Computed values

At the hybrid DFT (HSE06) level, Hf4AlPC2 [P-6m2] shows a lowest optical phonon frequency at Γ (imaginary shown as negative) of 71.56 cm⁻¹.

At the DFT (PBEsol) level, K2Ag4BiAs [Pmm2] shows a lowest optical phonon frequency at Γ (imaginary shown as negative) of 42.15 cm⁻¹.

According to PET-MAD-S 1.6 (machine-learned potential), Sr2ScLaIr [P4/mmm] has a lowest optical phonon frequency at Γ (imaginary shown as negative) of 52.32 cm⁻¹.

At the PET-OMAD-S (machine-learned potential) level, La4Y2O9 [P3m1, #156] shows a lowest optical phonon frequency at Γ (imaginary shown as negative) of -33.64 cm⁻¹.

At the hybrid DFT (HSE06) level, Ir6SiGe [I-42m, #121] (uniaxial strain ε = +0.75% along [001]) shows a lowest optical phonon frequency at Γ (imaginary shown as negative) of 68.50 cm⁻¹.

According to vdW-DF2, Au2AgZn [P4/mmm, #123] (under 6 GPa pressure) has a lowest optical phonon frequency at Γ (imaginary shown as negative) of 68.17 cm⁻¹.

According to MACE-MPA-0+D3(BJ) (machine-learned potential), TiClI3 [P63mc, #186] has a lowest optical phonon frequency at Γ (imaginary shown as negative) of 26.27 cm⁻¹.

At the hybrid DFT (HSE06) level, VInO3 [R-3, #148] shows a lowest optical phonon frequency at Γ (imaginary shown as negative) of 141.2 cm⁻¹.

According to r²SCAN+D3(BJ), Sr2SeH2 [I4/mmm] has a lowest optical phonon frequency at Γ (imaginary shown as negative) of 102.2 cm⁻¹, a mean electronic dielectric constant ε∞ of 4.584, an isotropically averaged refractive index n(λ → ∞) of 2.141 and an optical birefringence (extraordinary minus ordinary) of 0.003.

According to SevenNet-0 (machine-learned potential), AuAgF6 [P312] has a lowest optical phonon frequency at Γ (imaginary shown as negative) of 73.72 cm⁻¹.

At the MACE-MPA-0 (machine-learned potential) level, Co2AlSi [Fm-3m, #225] (under biaxial strain of +1.6% in the (110) plane) shows a lowest optical phonon frequency at Γ (imaginary shown as negative) of 209.7 cm⁻¹.

According to DFT (PBEsol), Mn2As [P4/nmm, #129] (+3% axial strain along [100] at fixed cross-section) has a lowest optical phonon frequency at Γ (imaginary shown as negative) of 50.19 cm⁻¹.